First-principles data

With MACE-MPA-0+D3(BJ) (machine-learned potential), we obtain for rhombohedral BiFeO3 (R3c) (+1.8% shear deformation between [0001] and [11-20]) an energy relative to the unstrained structure of 0.638 meV per atom and a tangential stress of 0.885 GPa.
With r2SCAN+rVV10, we obtain for h-BN (P63/mmc) (+0.5% uniaxial strain along [1-100]) an energy relative to the unstrained structure of 0.553 meV per atom and a uniaxial stress σ (positive in tension) of 4.367 GPa.
With DFT-r2SCAN, we obtain for CdCu2O4 (I41/a) ((001) plane strained biaxially by +3%, remaining dimensions unchanged) an energy relative to the unstrained structure of 15.38 meV per atom and an average in-plane normal stress (+ tensile, − compressive) of 7.533 GPa.
With rigid-ion Morse (force field), we obtain for MgO3Zn2 (P3m1) ([11-20] axis strained uniaxially by +2.4%) an energy relative to the unstrained structure of 1.856 meV per atom and a uniaxial stress σ (positive in tension) of 2.070 GPa.
Calculations on Ag2Cl6KP (R3) (+1% (0001) biaxial strain) with DFT-PBEsol yield an energy relative to the unstrained structure of 0.339 meV per atom and an average in-plane normal stress (+ tensile, − compressive) of 0.198 GPa.
Calculations on L12 CoPt3 (+1% (110) biaxial strain) with MEAM (force field) yield an energy relative to the unstrained structure of 3.070 meV per atom and an average in-plane normal stress (+ tensile, − compressive) of 3.420 GPa.
With DFT-r2SCAN, we obtain for CdPb2S2Se2Sn (Pm) (+0.8% (100) biaxial strain) an energy relative to the unstrained structure of 0.554 meV per atom and an average in-plane normal stress (+ tensile, − compressive) of 0.552 GPa.
With DFT-PBEsol, we obtain for GeMg2Se4 (Fd-3m) (+1.5% (001) biaxial strain) an energy relative to the unstrained structure of 2.188 meV per atom and an average in-plane normal stress (+ tensile, − compressive) of 1.027 GPa.
With PET-OMat-S (machine-learned potential), we obtain for CdI2-type PdTe2 (-3% (10-10) biaxial strain) an energy relative to the unstrained structure of 13.03 meV per atom and an average in-plane normal stress (+ tensile, − compressive) of -2.635 GPa.
Calculations on cubic perovskite O3SiSr (-1% (001) biaxial strain) with DFT-PBEsol yield an energy relative to the unstrained structure of 2.485 meV per atom and an average in-plane normal stress (+ tensile, − compressive) of -3.799 GPa.
With PET-OMat-S (machine-learned potential), we obtain for Mn4Nb5Ru (P4/mmm) (+1% (001) biaxial strain) an energy relative to the unstrained structure of 3.329 meV per atom and an average in-plane normal stress (+ tensile, − compressive) of 3.580 GPa.
Calculations on ordered HgSe0.75Te0.25 (R3m) (+1% (0001) biaxial strain) with DFT-r2SCAN yield an energy relative to the unstrained structure of 1.467 meV per atom and an average in-plane normal stress (+ tensile, − compressive) of 0.773 GPa.
With Stillinger-Weber (force field), we obtain for ordered Cd0.625Hg0.375S (P3m1) (-0.8% (11-20) biaxial strain) an energy relative to the unstrained structure of 1.255 meV per atom and an average in-plane normal stress (+ tensile, − compressive) of -1.010 GPa.
With GFN1-xTB (tight binding), we obtain for WZ AlAs ([0001] axis strained uniaxially by +1%) an energy relative to the unstrained structure of 0.776 meV per atom and a uniaxial stress σ (positive in tension) of 1.146 GPa.
Calculations on In4PdPt3 (Im-3m) ([110] axis strained uniaxially by +0.75%) with CHGNet 0.3.0 (machine-learned potential) yield an energy relative to the unstrained structure of -0.102 meV per atom and a uniaxial stress σ (positive in tension) of -0.304 GPa.
With SevenNet-l3i5 (machine-learned potential), we obtain for Cu2HgS2SeSiTe (Cm) ([001] axis strained uniaxially by +1%) an energy relative to the unstrained structure of 0.316 meV per atom and a uniaxial stress σ (positive in tension) of 0.451 GPa.
With PET-OMAD-S (machine-learned potential), we obtain for Au6BiIn5 (R32) ([1-100] axis strained uniaxially by +4.5%) an energy relative to the unstrained structure of 2.869 meV per atom and a uniaxial stress σ (positive in tension) of 0.914 GPa.
With PET-MAD-S 1.6+D3(BJ) (machine-learned potential), we obtain for NaGaCr2O8 (C2/m) (+1.2% biaxial strain in the (100) plane) an energy relative to the unstrained structure of 1.433 meV per atom and an average in-plane normal stress (+ tensile, − compressive) of 1.472 GPa.
Calculations on ordered Ge0.4Si0.6 (Imma) (+1% (010) biaxial strain) with MACE-MPA-0 (machine-learned potential) yield an energy relative to the unstrained structure of 2.174 meV per atom and an average in-plane normal stress (+ tensile, − compressive) of 1.603 GPa.
With N12, we obtain for SC16 GaAs (Pa-3) (-4.5% uniaxial strain along [111]) an energy relative to the unstrained structure of 15.86 meV per atom and a uniaxial stress σ (positive in tension) of -5.243 GPa.
Calculations on rock-salt GaN (Fm-3m) ((110) plane strained biaxially by +1.5%, remaining dimensions unchanged) with N12 yield an energy relative to the unstrained structure of 6.934 meV per atom and an average in-plane normal stress (+ tensile, − compressive) of 8.094 GPa.
With DFT-r2SCAN, we obtain for AsHgSbSr2 (Cmc21) (+0.5% (001) biaxial strain) an energy relative to the unstrained structure of 0.372 meV per atom and an average in-plane normal stress (+ tensile, − compressive) of 0.421 GPa.
With SevenNet-l3i5 (machine-learned potential), we obtain for O7Y2Zr2 (Fd-3m) ([001] axis strained uniaxially by +1.2%) an energy relative to the unstrained structure of 1.497 meV per atom and a uniaxial stress σ (positive in tension) of 2.969 GPa.
Calculations on Fe5Co2Pt (R3m) (+4.5% biaxial strain in the (0001) plane) with EAM (force field) yield an energy relative to the unstrained structure of 56.37 meV per atom and an average in-plane normal stress (+ tensile, − compressive) of 15.98 GPa.